Simulation summary

| Crystal | Space group | Case | Method | Remark | Result |
|---|---|---|---|---|---|
| MoP | No. 187 | suspended (11-20)-oriented film, 1.13 nm in thickness,, 7 atomic layers, with 5.6 F atoms/nm² adsorbed in an ordered layer on the top face | PBEsol on rescaled r2SCAN geometries | functionals differ widely on its moments | density of states at the Fermi energy per conductor atom 0.680 states/(eV atom) |
| monoclinic HfO2 | - | Ba_Hf–Vac_O pair, charge 0, on the O site with 3 Hf at 2.04 to 2.14 Å, atom: O with 2 Hf at 1.95 to 2.05 Å and 1 Ba at 2.38 Å, 2.4 Å from the defect | PBEsol ΔSCF on r2SCAN geometries | such values missed their lab check | O 1s BE shift referenced to the same crystallographic site in the pristine host -0.71 eV; O 1s core-level shift with respect to the site-averaged pristine bulk value -0.94 eV |
| [WOF(OH)3]- (solvent: water) | - | distorted trigonal bipyramidal, doublet | ωB97M-V/SMD//B3LYP-D4 with no outer waters | - | IAO partial charge of W 1.96 e; Knizia IAO charge on the ligated F atom -0.64 e; average OH ligand charge (IAO) -0.51 e; IAO charge on the oxo ligand -0.78 e; q_IAO(most positive H) 0.390 e; net spin population (α − β) on W 0.95 |
| amorphous phase of In-Ga-Zn-O with 2:1:2 cation stoichiometry | - | O atom (bonded to 2 Ga and 2 Zn; 3.10 Å from the defect) at an O vacancy (charge 0; the missing O was bonded to 2 In and 1 Zn; nearest metals In at 1.7 Å, In at 1.9 Å, Zn at 2.0 Å, Zn at 2.9 Å and Ga at 3.6 Å) | LAK on r2SCAN geometries | such values missed their lab check; a learned potential made the glass | ¹⁷O quadrupole coupling C_Q (eQV_zz/h) -2.12 MHz |
| Ru(0001) with a quarter monolayer of atomic oxygen adsorbed at hcp hollows in a (2×2) arrangement | - | surface Ru atom (bonded to O and 9 Ru, and to S of the adsorbate; 1.1 Å below the adsorbate-free surface's top heavy atom; one of 2 alike) beside intact adsorbed SO2, coverage 0.99 per nm² | r2SCAN on r2SCAN+rVV10 geometries | - | Bader atomic charge q(Ru) in the electronic ground state 0.26 e; Bader atomic charge q(Ru) in the core-hole final state, hole charge counted -0.06 e |
| RhAl | No. 221 | Ca diffusion by exchange with a vacancy, on Rh's site, paired with a vacancy of Rh | PBEsol on r2SCAN geometries | not checked against measurements; an upper bound; activation energies built on it missed their lab check | activation energy for migration in three dimensions 3.60 eV; highest saddle-point energy for solute jumps, relative to the most stable solute–vacancy pair 1.90 eV |
| ligand redistribution TaH2Cl3(g) + BH3(g) → TaH3Cl2(g) + BH2Cl(g) | - | - | r2SCAN-D4//ωB97X-D3(BJ) | not checked against measurements | ΔH_rxn at 298 K 58.1 kJ mol⁻¹ |
| bare TiN(100) slab | - | one impact of a neutral 25 eV Ar atom, incident along the normal, on a line that passes 0.63 Å from N at the top and 1.49 Å from Ti 0.2 Å below the top, slab at 0 K, depths below the host's highest atom, negative above it | r2SCAN molecular dynamics | one trajectory, not a mean | ΔE_pot(t = 1.2 fs) -0.03 eV; ΔE_pot(t = 7.1 fs) -0.01 eV; ΔE_pot(t = 13 fs) 0.42 eV; ΔE_pot(t = 19.1 fs) 3.03 eV; ΔE_pot(t = 26 fs) 9.26 eV; ΔE_pot(t = 32.6 fs) 14.74 eV |
| α-Ga2O3 (R-3c) with Nb on 3.12% of the Ga sites (1.3×10²¹ cm⁻³) | - | periodic array of neutral dopants, at the undoped r2SCAN lattice, no spin-orbit coupling | HSE06 on r2SCAN geometries | not checked against measurements | electron–dopant scattering potential (rms matrix element × cell volume) for states 0.70 Å⁻¹ apart and 1.31 eV from the band edge 52 eV Å³ |
| MoSi2 | No. 139 | cleavage fracture on a (001) plane decorated with Sn_Si substitutional defects, C11b structure, 2.44 Sn per nm² or 1 per 4 primitive cells of the plane, neutral cell, cut between atomic planes 1.33 Å apart, with Si outermost on both sides | DFT (r2SCAN) | not checked against measurements | relaxed ΔW_sep per Sn atom (bulk-to-surface E_seg, negative if embrittling) -2.60 eV; relative change in relaxed work of separation with respect to the pure crystal -20.7 %; relaxed work of separation W_sep (both surfaces combined) 3.91 J/m2 |
| periclase (MgO) | - | Ga_Mg–Ti_Mg pair, charge 0, spin 1/2, about C2v symmetry, nucleus: Ti with 6 O at 2.05 to 2.34 Å, part of the defect and with the most spin | PBEsol on HSE06 geometries | this charge is never the stable one | spin density integrated over the atom's Voronoi cell 0.893 electrons |
| ring-opening step cyclo[C(CH)CHCHCHCH]* -> CHCHCHCHCCH* on the Ir(100) surface | - | - | harmonic transition-state theory on RPBE//rev-vdW-DF2 | - | log10 of the forward rate coefficient in s⁻¹ at 200 °C 4.9; log10 of the forward rate coefficient in s⁻¹ at 300 °C 6.3; log10 of the forward rate coefficient in s⁻¹ at 400 °C 7.4; decadic logarithm of the backward rate coefficient in s⁻¹ at 300 °C 3.1 |
| t-Hf0.75Zr0.25O2:Sc (P42/nmc) with 12.5% Sc on the cation sublattice and 3.12% charge-compensating V_O on the O sublattice | - | stress-free, one quasi-random Hf21Zr7Sc4O62 cell | r2SCAN+rVV10 | - | average effective coordination number of O 3.5; d_mean(O), bond length 2.147 Å |
| Al(C2H5)I2 adsorbed on Al/Cu-terminated θ-CuAl2(101) | - | - | RPBE//rev-vdW-DF2 | the same calculation in rev-vdW-DF2 missed its lab check on binding energies; some starts fell apart, so it may be short-lived | harmonic Gibbs free energy of adsorption at 10 Pa and 200 °C 0.59 eV; harmonic Gibbs free energy of adsorption at 10 Pa and 300 °C 0.86 eV; harmonic Gibbs free energy of adsorption at 10 Pa and 400 °C 1.13 eV |
| Mn replacing Sc at the coincidence heterointerface of Al3Sc(111) and the Ta-terminated (0001) face of WC-prototype TaN | - | one solute atom per 0.87 nm², matched at 1:4 surface cells, rotated by 0°, TaN strained by -1.6% and -1.6% | DFT (PBEsol) | the same calculation in r2SCAN missed its lab check; an idealized interface, with no sites tried inside the TaN; the conductor would break within itself first | ΔW_sep per solute atom (Rice-Wang), solute on the Al3Sc fracture surface, negative for embrittlement 0.04 eV |
| bare Ge(100), with buckled dimers (p(2×2)) | - | O atom (bonded to H and C) of intact adsorbed CF3COOH, coverage 0.78 per nm² | r2SCAN ΔSCF on r2SCAN+rVV10 geometries | not checked against measurements | O 1s core-level shift with respect to the O atom bound to H and C in gaseous CF3COOH -3.92 eV; O 1s CLS, initial-state component, relative to O bonded to H and C in CF3COOH(g) -1.63 eV; final-state contribution to the O 1s core-level shift vs. gas-phase CF3COOH O bonded to H and C -2.29 eV |
| clean bixbyite In2O3(111) surface | - | etch step COF2(g) → COF (on 1 In and 1 O) + F (on 2 In), with the surface's In-O parted (COF2 breaking its C-F bond), 1.78 nm² cell | r2SCAN+rVV10 | - | ΔZPE of reaction, from isolated reactants to product 0.03 eV |
| bond-breaking step that turns adsorbed CH3CHNCH3 into adsorbed CH3CNCH3 plus hydrogen adatom on Co/Si-terminated CoSi2(110) | - | - | rev-vdW-DF2 | not checked against measurements | ΔE_rxn (species adsorbed separately) -0.12 eV |
| Ti | P63/mmc | free-standing 0.59 nm diameter [10-10] nanowire, 8 atoms per repeat | RPBE on rescaled r2SCAN geometries | not checked against measurements; partly reconstructed from the ideal cut | energy per atom relative to the bulk crystal at 0 K 1.363 eV atom⁻¹; excess energy normalized by the nominal surface area at 0 K 1.82 J/m2 |
| N_O defect near the interface between amorphous SiO2 and the amorphous InGaZnO4 beneath it | - | 6.5 Å into the amorphous InGaZnO4 from interface 1 | hybrid DFT (HSE06) | one site in one model; a metastable level; the glass itself may hold the carrier; includes a wider rearrangement of the stack; its depth differs with its charge; this method missed its lab check | thermodynamic transition level ε(+2/+1) relative to the valence band maximum of amorphous InGaZnO4 2.46 eV; thermodynamic transition level ε(+1/0) relative to the valence band maximum of amorphous InGaZnO4 2.07 eV |
| InGaZnO4 (R3m) with B on 11.1% of the In sites (1.4×10²¹ cm⁻³) | - | crystal with Ga and Zn in separate layers, periodic array of neutral dopants, at the undoped r2SCAN lattice, site symmetry m, no spin-orbit coupling | HSE06 on r2SCAN geometries | not checked against measurements; another form is close in energy, and other methods may prefer it | electron–dopant scattering potential (rms matrix element × cell volume) for states 0.73 Å⁻¹ apart and 1.51 eV from the band edge 89 eV Å³ |
| an As dangling bond (backed by two Ga) with added NH2 near the interface of Al2O3 on As-terminated GaAs(001) | - | 0.7 Å into the GaAs from interface 1, the upper As-terminated (001) face of GaAs against Al2O3 | hybrid DFT (HSE06) | one site in one model; the passivant also bonds to other atoms | total spin magnetisation in charge state 0 0.00 Bohr magnetons |
| freestanding (101)-oriented tetragonal HfO2 (P42/nmc) thin film with a thickness of 6 cation layers | - | indexed on a 3.6 × 3.6 × 5.2 Å cell, with 2 H2O taken up on each face, doped with 1 Al for Hf and 1 interstitial H per 45 Å² cell, dopants in the middle layers | LDA on r2SCAN+rVV10 geometries | not checked against measurements; the doped film is only metastable | reaction energy for Al doping that consumes corundum and H2O and yields monoclinic HfO2 0.890 eV per Al |
| Cl-for-OH exchanged (5.4 nm⁻²) reconstructed amorphous Al2O3 with OH | - | recoil ejection of AlCl2 from the surface, kick along the outward normal to the group AlCl2 as a whole, which has 2 Al-O bonds to the surface and whose Al lies 1.77 Å below the highest atom, 1.11 nm² cell at 0 K | r2SCAN molecular dynamics | not checked against measurements; may be off, as the trajectory didn't conserve energy well; a learned potential made the glass; the threshold for a recoil of one of its atoms alone could be quite different | minimum recoil kinetic energy needed to escape the surface 23.1 eV; recoil-threshold to frozen-atom-removal energy ratio 2.87 |
| AlN(0001) terminated by OH on 75 % and H2O on 25 % of the top-layer Al atoms | - | recoil ejection of N from the surface, kick along the outward normal to the N atom, which has 4 N-Al bonds to the surface and lies 2.87 Å below the highest atom, 1.00 nm² cell at 0 K, one trajectory after a recoil of 16.32 eV | r2SCAN molecular dynamics | - | local moment μ_N (within atomic spheres, t = 3.66 fs) 0.00 Bohr magnetons; local moment μ_N (within atomic spheres, t = 7.65 fs) 0.00 Bohr magnetons; local moment μ_N (within atomic spheres, t = 11.51 fs) 0.00 Bohr magnetons; local moment μ_N (within atomic spheres, t = 17.58 fs) 0.90 Bohr magnetons; local moment μ_N (within atomic spheres, t = 25.24 fs) 1.17 Bohr magnetons; local moment μ_N (within atomic spheres, t = 33.28 fs) 1.41 Bohr magnetons |
| zinc-blende ZnSe | No. 216 | In_Zn center, charge +1, atom: Zn with 4 Se at 2.44 to 2.49 Å, 4.1 Å from the defect | r2SCAN ΔSCF | such values missed their lab check, which had only other elements | EB(Zn 2p) − EB(Zn 2p, perfect crystal) 0.37 eV; initial-state component of the zinc 2p XPS chemical shift, referenced to the defect-free host 0.39 eV; screening contribution to the Zn 2p binding-energy shift with respect to the pristine crystal -0.02 eV |
| hydroxyl-terminated wurtzite ZnO(0001) with bridging OH at a surface density of 5.6 nm⁻² | - | surface Zn atom (bonded to 4 O; 1.3 Å below the adsorbate-free surface's top heavy atom; one of 2 alike) beside intact adsorbed Cl2, coverage 0.92 per nm² | HSE06 ΔSCF on r2SCAN+rVV10 geometries | its lab check passed, but had no case like this; the slab has an unscreened polarization field; partly dissociated, with a bond stretched by over 18%; the slab's own field lowers the top's lines by roughly 0.2 eV against the substrate's; its calibration, in a metal, may not carry over; at best metastable, as a reacted form is lower; a bond of the surface opens | Zn 2p3/2 core-level binding energy (CLBE, from the surface's pre-adsorption vacuum level, aligned to one measured peak) 1024.77 eV |
| Ni(CO)4(ads) → Ni(CO)3(ads) + CO(ads) on NiAl(110) (Al/Ni termination, Al precoverage 12.8 nm⁻²) | - | 0.94 nm² cell | r2SCAN+rVV10//rev-vdW-DF2 | the same calculation in rev-vdW-DF2 missed its lab check on clean surfaces' barriers; the surface itself rearranges; the saddle has no imaginary mode on a rigid slab | activation barrier for the back reaction starting from separately adsorbed products 0.94 eV |
| indium zinc oxide (amorphous, 1 In per 2 Zn) | - | O atom (bonded to 2 In and 2 Zn; 3.46 Å from the defect) at an O vacancy (charge +2; the missing O was bonded to 2 In and 2 Zn; nearest metals Zn at 1.7 Å, In at 2.2 Å, In at 2.3 Å, Zn at 2.9 Å and Zn at 3.2 Å) | DFT (r2SCAN) | not checked against measurements; a learned potential made the glass; without the cell's charged background, about 0.2 eV higher per unit of positive charge; with the core hole its sign may differ | O 1s XPS binding energy shift (initial-state approximation) referenced to the mean of all O sites in the defect-free film 0.45 eV; initial-state O 1s core-level binding energy shift relative to the same atom in the defect-free structure -0.14 eV |
| amorphous phase of In-Ga-Zn-O with 1:1:2 cation stoichiometry | - | Ga atom (bonded to 4 O; 3.17 Å from the defect) at an O vacancy (charge +2; the missing O was bonded to 1 In and 2 Ga; nearest metals Ga at 1.8 Å, In at 2.4 Å, Ga at 2.7 Å, Ga at 3.2 Å and In at 3.6 Å) | LAK on r2SCAN geometries | such values missed their lab check; a learned potential made the glass | ⁷¹Ga C_Q 19.6 MHz |
| ZB GaAs | - | Mg_Ga–N_As pair, charge -1, C3v symmetry, local vibrational mode: the highest of 3, 2-fold degenerate | RPBE at r2SCAN's lattice | - | harmonic vibrational frequency (64-site supercell, single k-point) 476 1/cm |
| BP (F-43m) with a substitutional tin concentration of 2.7×10²¹ cm⁻³ (6.25% of the boron sublattice) | - | periodic array of neutral dopants, at the undoped r2SCAN lattice, no spin-orbit coupling | LAK on r2SCAN geometries | the same calculation in HSE06 missed its lab check | calculated Eg(charged) − Eg(neutral) for the undoped host with as many extra electrons in jellium -0.022 eV; optical mass m_opt with the donors replaced by host atoms and jellium at the same free-electron count 0.451 m_e; unscreened plasma energy ħω_p of the undoped host at the same electron density in jellium 2.86 eV |